First-principles data

With WC, we obtain for SrCaS2O8 in R-3 (+1.6% uniaxial strain along [0001], other dimensions held) an electron effective mass of 0.50 m_e.
Calculations on Sn<sub>3</sub>SiO<sub>8</sub> in C222 with SG4 yield an electron effective mass of 0.26 m_e.